Compound & Space group & Functional & Formation energy [eV/atom] \\
\hline
Ti4AuIn3 & P4/mmm & DFT-r2SCAN & -0.29 \\